First-principles data

When a (11-20)-oriented film of AgAl (~9 Å thick) is calculated with GGA-PBE, the cell parameter a is 4.404 Å, the b lattice parameter is 5.161 Å, the average nearest-neighbor distance is 2.710 Å and the height difference Δz between the highest and lowest atoms is 7.176 Å.
When the (110) surface plane of cubic strontium fluoride (4.1 Å slab) is calculated with GGA-PBEsol, the ionisation energy is 7.09 eV. Experimentally, SrF2 (Fm-3m) has an ionisation energy of 10.96 eV (printed as work function, Fermi energy plus half the gap).
We ran PBE+D3(BJ) on a neutral Se-on-S antisite (site 1 of 3) in Ga4SeS3 [P3m1] (32-atom cell) and found that its mean outward displacement of first-shell atoms from the defect site is 0.031 Å and its max. displacement of host atoms is 0.032 Å.
When the (100) surface plane of LaIrSi3 [I4mm, no. 107] (8.5 Å slab) is calculated with GGA-PBEsol, the average nearest-neighbor distance is 2.511 Å, the slab thickness between the outermost nuclei is 6.438 Å and the smallest interatomic separation is 2.304 Å.